r2SCAN run on Ir3Mn (P2/m) finished: mean bond length between the Mn site and its 12 nearest neighbours = 2.710 Å